At the ωB97M-V with measured sublimation enthalpies level, the reaction Ir(acac)3(g) + 9/2 CH3CH2OH(g) → Ir(s) + 21/2 CH3CHO(g) + 3/2 C2H4(g) (acac: acetylacetonate) (remark: this method missed its lab check) shows a reaction enthalpy at 298 K of 4.79 eV. At the ωB97M-V with measured sublimation enthalpies and rev-vdW-DF2's formation energy of the solid level, the reaction 2 MoOCl4(g) + 7/6 Si3H8(g) → MoSi2(s) + MoO2Cl2(g) + 3/2 SiCl4(g) + 14/3 H2(g) (remark: this method missed its lab check) shows a reaction enthalpy at 298 K of -8.24 eV. According to ωB97M(2) with measured sublimation enthalpies, the reaction Rh(acac)(CO)2(g) → Rh(s) + 3/2 C2H2(g) + 4 CO(g) + 2 H2(g) (acac: acetylacetonate) (remark: the same calculation in ωB97M-V missed its lab check) has a reaction enthalpy at 298 K of 6.01 eV. According to ωB97M(2) with measured sublimation enthalpies and rev-vdW-DF2's formation energy of the solid, the reaction Co(tmeda)Cl2(g) + 3 SiH3N(CH3)2(g) → CoSi2(s) + tmeda(g) + 3 CH3NCH2(g) + SiCl2(g) + 6 H2(g) (tmeda: tetramethylethylenediamine) (remark: the same calculation in ωB97M-V missed its lab check) has a reaction enthalpy at 298 K of 3.99 eV. According to CCSD(T) with measured sublimation enthalpies, the reaction RuOF4(g) + 3 CO(g) → Ru(s) + 2 CF2O(g) + CO2(g) has a reaction enthalpy at 298 K of -5.69 eV. According to ωB97M-V with measured sublimation enthalpies and rev-vdW-DF2's formation energy of the solid, the reaction 2 Ni(Me-amd)2(g) + SiH4(g) → Ni2Si(s) + 4 CH3CHNCH3(g) + 4 HCN(g) + 4 H2(g) (Me-amd: N,N'-dimethylacetamidinate) (remark: this method missed its lab check) has a reaction enthalpy at 298 K of 2.00 eV. At the ωB97M(2) with measured sublimation enthalpies and rev-vdW-DF2's formation energy of the solid level, the reaction Ti(CH3CH(CH3)O)4(g) + 3 Al(CH3CH(CH2)CH3)3(g) → Al3Ti(s) + 9 CH3C(CH2)CH3(g) + 4 CH3C(CH3)O(g) + 13/2 H2(g) (remark: the same calculation in ωB97M-V missed its lab check) shows a reaction enthalpy at 298 K of 11.01 eV. According to ωB97M(2) with measured sublimation enthalpies and rev-vdW-DF2's formation energy of the solid, the reaction NiCp2(g) + 4 SiH3Cl(g) → NiSi2(s) + 2 CpH(g) + 2 SiCl2(g) + 5 H2(g) (remark: the same calculation in ωB97M-V missed its lab check) has a reaction enthalpy at 298 K of 1.67 eV. According to ωB97M(2) with measured sublimation enthalpies, the reaction 2 Zn(C2H5)2(g) + MoO2I2(g) → Mo(s) + 2 Zn(C2H5)I(g) + C2H4(g) + 2 CO(g) + 3 H2(g) (remark: the same calculation in ωB97M-V missed its lab check) has a reaction enthalpy at 298 K of 1.28 eV. According to ωB97M(2) with measured sublimation enthalpies and rev-vdW-DF2's formation energy of the solid, the reaction 1/2 [RuF5]2(g) + 3/4 Si3H8(g) → RuSi(s) + 5/4 SiF4(g) + 3 H2(g) (remark: the same calculation in ωB97M-V missed its lab check) has a reaction enthalpy at 298 K of -12.81 eV. At the ωB97M-V with measured sublimation enthalpies and rev-vdW-DF2's formation energy of the solid level, the reaction 3 Al(CH3CH(CH2)CH3)3(g) + Cu(P(CH3)3)(acac)(g) → CuAl2(s) + Al(CH3CH(CH2)CH3)2(acac)(g) + 7 CH3C(CH2)CH3(g) + P(CH3)3(g) + 7/2 H2(g) (acac: acetylacetonate) (remark: this method missed its lab check) shows a reaction enthalpy at 298 K of 1.96 eV. According to ωB97M(2) with measured sublimation enthalpies and rev-vdW-DF2's formation energy of the solid, the reaction Nb(N(CH3)2)5(g) + 4 SiH3Cl(g) → NbSi2(s) + 5 CH3NCH2(g) + 2 SiCl2(g) + 17/2 H2(g) (remark: the same calculation in ωB97M-V missed its lab check) has a reaction enthalpy at 298 K of 6.46 eV.